Computed values

crystal; symmetry; theory; refractive index at long wavelengths; electronic permittivity; refractive index at 589 nm; birefringence at long wavelengths; birefringence at 589 nm; Abbe number
C₈H₂₀Br₄N₂Pb; P2₁/c; r²SCAN+rVV10 shifted to the HSE06 gap; 1.85; 3.41; 1.91; 0.050; 0.074; 15